Task: estimate the PBEsol result for germanium replacing carbon in Si$_{2}$C [I4$_{1}$/amd, no. 141] (1 out of 10).
Answer: substitutional energy 0.75 eV

Task: estimate the LDA result for lithium replacing zinc in HfCu$_{4}$Zn$_{4}$ [I4/mmm, no. 139] (1 out of 12) (remark: doubtful: it includes the strain energy of another functional's geometry).
Answer: substitutional energy -0.10 eV

Q: What does LDA give for bismuth replacing germanium in SnPtGe [F$\bar{4}$3m, no. 216] (1 out of 8) (remark: doubtful: it includes the strain energy of another functional's geometry)?
A: The substitutional energy is 0.79 eV.

Q: What does r2SCAN+SOC give for indium replacing vanadium in C15 TaV$_{2}$ (1 out of 16)?
A: The substitutional energy is 0.56 eV.

Q: What does LDA give for V substituting for Ta (site 1 of 2) in HfTa3C4 [I4/mmm] (1 in 12) (remark: doubtful: it includes the strain energy of another functional's geometry)?
A: The substitutional energy is 0.78 eV.

Task: estimate the HSE06 result for Al substituting for Sc (4-fold site) in Sc5AgSe8 [I-4m2] (1 in 10) (remark: doubtful: it includes the strain energy of another functional's geometry).
Answer: substitutional energy 1.96 eV

Q: What does HSE06+D3(BJ) give for iron replacing molybdenum (next to 5 S and 1 Te) in W$_{2}$Mo$_{2}$S$_{7}$Te [Pm, no. 6] (1 out of 4) (remark: doubtful: the cell isn't fully relaxed)?
A: The substitutional energy is 3.19 eV.

Q: What does PET-OMAD-S (machine-learned potential) give for cadmium replacing indium (site 1 of 2) in In$_{2}$Al$_{4}$N$_{5}$As [P3m1, no. 156] (1 out of 6)?
A: The substitutional energy is 0.82 eV.

Task: estimate the PET-MAD-S 1.6 (machine-learned potential) result for zinc replacing gallium (site 2 of 3) in Sr$_{2}$Rh$_{3}$PtGa$_{4}$ [P$\bar{4}$m2, no. 115] (1 out of 16).
Answer: substitutional energy 0.46 eV

Q: What does PBEsol give for vanadium replacing silicon (site 5 of 5) in 15R-SiC (1 out of 35)?
A: The substitutional energy is 2.50 eV.

Q: What does r2SCAN+rVV10 give for Cu substituting for Si in hexagonal WSi2 [P6222] (1 in 18) (remark: doubtful: it includes the strain energy of another functional's geometry)?
A: The substitutional energy is 0.10 eV.

Q: What does r2SCAN+rVV10 give for Pt substituting for Mn in Sr3MnN3 [Cmcm] (1 in 4)?
A: The substitutional energy is 2.26 eV.

Q: What does r²SCAN give for nickel replacing silver in PtAg$_{3}$ [Pm$\bar{3}$m, no. 221] (1 out of 24)?
A: The substitutional energy is 0.68 eV.

Task: estimate the PBEsol result for N substituting for S (site 5 of 5) in Cd8S5Te3 [Cm] (1 in 10).
Answer: substitutional energy 3.30 eV

Q: What does PBEsol give for cobalt replacing iron in Zr$_{3}$FeN [Cmcm, no. 63] (1 out of 6)?
A: The substitutional energy is -0.43 eV.

Task: estimate the HSE06 result for Ga substituting for Ge (4-fold site) in Ca2Pd4SnGe3 [C222] (1 in 9) (remark: doubtful: it includes the strain energy of another functional's geometry).
Answer: substitutional energy -0.39 eV

Q: What does PBEsol give for yttrium replacing titanium (8-fold site) in Ti$_{5}$Si$_{3}$ [P6$_{3}$/mcm, no. 193] (1 out of 20)?
A: The substitutional energy is 2.35 eV.

Q: What does PBEsol give for lanthanum replacing zirconium in cubic BaZrO$_{3}$ (1 out of 8) (remark: doubtful: two programs disagree under PBEsol)?
A: The substitutional energy is 4.14 eV.

Q: What does HSE06 give for palladium replacing ruthenium in RuAl$_{5}$ [I4/mcm, no. 140] (1 out of 8) (remark: doubtful: it includes the strain energy of another functional's geometry)?
A: The substitutional energy is -0.24 eV.

Q: What does r²SCAN give for cadmium replacing gallium (site 4 of 5) in Ga$_{5}$AlNP$_{5}$ [Pm, no. 6] (1 out of 10)?
A: The substitutional energy is 1.72 eV.

Task: estimate the HSE06 result for aluminum replacing iridium in A15 Cr$_{3}$Ir (1 out of 8).
Answer: substitutional energy -0.61 eV

Q: What does PET-MAD-S 1.6 (machine-learned potential) give for In substituting for Zn (8-fold site) in BaMg6Zn4 [P-6m2] (1 in 12)?
A: The substitutional energy is -0.39 eV.

Q: What does PBEsol give for titanium replacing scandium (next to 2 As, 3 Sb and 1 Te) in Sc$_{4}$Sb$_{2}$AsTe [P2/m, no. 10] (1 out of 16)?
A: The substitutional energy is 1.46 eV.

Task: estimate the HSE06 result for bismuth replacing copper in stannite-type Cu$_{2}$HgSiTe$_{4}$ (1 out of 8) (remark: doubtful).
Answer: substitutional energy 3.05 eV